Compound, Symmetry, Method, Relative energy E_rel (reference: Fmm2 ordering) [meV/atom]
Al2In2As3P, Pmm2, GGA-PBE, 0.206